PET-OMAD-S (machine-learned potential) gives L12 AlCu$_{3}$ (at 3 GPa) a volume of 11.7 Å³/atom.

LDA gives ordered Nb$_{0.5}$Ta$_{1.5}$Ru (space group Amm2) (remark: doubtful: it includes the strain energy of another functional's geometry) an energy of mixing from NbTa5 and NbRu5 in the Cmmm structure of -238.5 meV/atom.

r2SCAN predicts that Zn2SeS (space group Cm) has a highest zone-centre vibration of the computed cell of 316.2 cm⁻¹ and an energy of mixing from ZnS and ZnSe in the P63mc structure of 5.599 meV/atom.

WC gives MgPb$_{3}$S$_{3}$Se (space group R3m) a calculated band gap of 0.24 eV.

optPBE-vdW gives MgZnY$_{4}$O$_{8}$ (space group F$\bar{4}$3m) a mean electron effective mass of 0.42 m_e.

TASK predicts that Li4TiSnN4 (space group C2/m) (remark: doubtful) has a mean electron effective mass of 0.82 m_e.

TM predicts that VGaF$_{6}$ (space group R$\bar{3}$) has a net magnetic moment of 0.25 μB/atom.

TPSS predicts that Ta$_{7}$Mo (space group Cmmm) (-2.4% biaxial strain in the (010) plane, other dimensions held) has a calculated band gap of 0.00 eV.

LDA gives ordered Sc$_{0.75}$Al$_{0.25}$N (space group Cmmm) (-1% biaxial strain in the (001) plane) (remark: doubtful: the gap is so narrow that the bands may be crossed or inverted) a calculated smallest direct gap of 0.070 eV.

r2SCAN gives vanadium digermanide (VGe$_{2}$) (space group I4/mmm) a resistivity from phonons at 300 K (in the basal plane) of 12.60 μΩ cm, a resistivity from phonons at 300 K (along c) of 17.85 μΩ cm, an electron-phonon coupling constant λ of 0.256 and an electrons' mean free path at 300 K of 9.514 nm.

PBEsol predicts that dipotassium ditelluride (KTe) (space group Pbam) (-1.6% biaxial strain in the (001) plane) (remark: without LO-TO splitting) has a highest zone-center phonon frequency of 147 cm-1.

r2SCAN gives barium indate (Ba$_{2}$In$_{2}$O$_{5}$) (space group C2/m) a mean electron effective mass of 0.33 m_e.

PET-MAD-S 1.6 (machine-learned potential) predicts that ordered LiBr$_{0.2}$I$_{0.8}$ (space group I4/mmm) has a bulk modulus of 21 GPa.

MACE-MPA-0 (machine-learned potential) gives Cu$_{2}$CdSnSSe$_{3}$ (space group Cm) (+2% uniaxial strain along [010]) (remark: without LO-TO splitting) a highest zone-center phonon frequency of 283 cm-1.

PBEsol predicts that ScZr$_{2}$ZnN (space group P4/mmm) has a volume of 16.8 Å³/atom.

HSE06 predicts that V$_{2}$Ni$_{3}$Pd (space group Pmm2) has a formation energy of -0.16 eV/atom.

r2SCAN+D3(BJ)-ATM gives In3AlNP3 (space group Cm) a volume of 21.0 Å³/atom.

HSE06 gives Al$_{4}$PAs$_{2}$Sb (space group I$\bar{4}$2m) (+3% uniaxial strain along [100]) a calculated band gap of 1.72 eV.

r2SCAN gives SrHfP$_{2}$O$_{8}$ (space group P$\bar{3}$) a hole mass (harmonic mean over directions) of 2.165 m_e.

PBEsol gives MgZnGeS$_{4}$ (space group I$\bar{4}$) a bulk modulus of 40 GPa.

LDA gives K$_{3}$ClBr$_{2}$ (space group P$\bar{3}$m1) (at 0.5 GPa) (remark: without LO-TO splitting) a highest zone-center phonon frequency of 184 cm-1.

r2SCAN gives In$_{3}$AsS$_{3}$ (space group Cm) a lattice constant a of 13.77 Å, a lattice constant b of 4.081 Å, a lattice constant c of 7.133 Å, a density of 4.348 g/cm³, a mean distance to the nearest neighbour of 2.475 Å and a β of the conventional cell of 100.7 °.

r2SCAN gives ordered Mg$_{0.5}$Cd$_{0.5}$F$_{2}$ (space group I4$_{1}$md) a volume of 13.0 Å³/atom.

r2SCANh predicts that tin monosulfide (SnS) (space group Cmc2$_{1}$) (-1.5% biaxial strain in the (001) plane) has a calculated band gap of 1.59 eV. Experimentally, unstrained SnS (orthorhombic, Pnma) has a band gap of 1.09 eV (300 K).

PET-OMat-S (machine-learned potential) predicts that LaIrGeN (space group P4/nmm) has a shear modulus (Hill average) of 62.91 GPa, a Young's modulus (Hill average) of 164.2 GPa, an elastic constant C11 of 187.3 GPa, an elastic constant C12 of 100.9 GPa, an elastic constant C13 of 106.6 GPa and an elastic constant C33 of 283.2 GPa.

PBEsol gives In2MnCuF6 (space group Fm-3m) a density of states within about 0.2 eV of the Fermi level of 0.178 states/eV per atom, a spin polarisation near the Fermi level of 100 % and a largest spin moment on one atom of 3.852 μB.

PBEsol gives Ni$_{2}$In (space group Fd$\bar{3}$m) a formation energy of -0.05 eV/atom.

r2SCAN predicts that BaSrAl$_{2}$Ga$_{2}$O$_{8}$ (space group P$\bar{3}$) (+0.5% biaxial strain in the (0001) plane) has a lattice constant a of 5.350 Å, a lattice constant c of 7.984 Å, a density of 4.584 g/cm³, a mean distance to the nearest neighbour of 1.911 Å, a shortest distance from O to its first shell of neighbours of 1.741 Å and a longest distance from O to its first shell of neighbours of 1.846 Å.

r2SCAN+D3(BJ)-ATM predicts that Sc$_{2}$AsTe (space group P6$_{3}$/mmc) (-3% biaxial strain in the (0001) plane) has a volume of 21.7 Å³/atom.

PBEsol gives HfSe (space group P6$_{3}$/mmc) a volume of 18.7 Å³/atom.

HSEsol gives NiPdAu$_{2}$Sb$_{8}$ (space group I4/mmm) (remark: without LO-TO splitting) a highest zone-center phonon frequency of 149 cm-1.

HSE12s gives Nb2O5 (space group C2/m) (+1% uniaxial strain along [001]) a calculated smallest direct gap of 4.403 eV. Measurements on unstrained Nb2O5 (orthorhombic, Pbam) find a band gap of 3.5 eV.